Calculated properties

LAK gives La2CCl (R-3m) a formation energy from the elements of -1.31 eV/atom. r2SCAN gives SrHfO3 (R-3c) a formation energy from the elements of -3.75 eV/atom. Measurements on SrHfO3 (Pnma) find a formation enthalpy of -3.6969 eV/atom (298 K).